Calculated properties

The Mn_Mo + C_i defect complex in molybdenum (Mo) (#229) (supercell of 108 sites, pair distance 2.13 Å, 4 shared host neighbours, C with 5 neighbouring Mo) was studied in PBEsol on rescaled r²SCAN geometries (remark: not checked against measurements; the functionals find different magnetic states; the interaction reaches far, so further shells and periodic images may matter), where its pair binding energy (positive when binding is favorable) equals 0.043 eV. The Mn-Ru complex formed by replacing two Cu atoms with one Mn and one Ru in copper (Cu) (#225) (separated by 2.50 Å, their lattice sites by 2.53 Å, 4 host atoms adjacent to both, 108-site supercell) was studied in PBEsol on rescaled r²SCAN geometries (remark: the same calculation in r2SCAN missed its lab check on indium's pairs in Cu and Ag), where its pair binding energy (positive when binding is favorable) equals 0.281 eV.